Computed values

At the HSE06 hybrid DFT level, a defect pair of a substitutional germanium impurity at the indium site and a substitutional molybdenum impurity at the indium site (Ge_In–Mo_In) in bixbyite diindium trioxide (Ia-3) shows a transition level above valence band (+4/+3) of 1.41 eV and a transition level below conduction band (+4/+3) of 1.20 eV. At the r2SCAN meta-GGA level, the (100) surface plane of lanthanum rhodium zinc silicide (LaRh₂ZnSi) (P4/nmm) (terminated by LaRh₂ZnSi over LaRh₂ZnSi) shows a tensile surface stress averaged over directions of 1.4 N/m.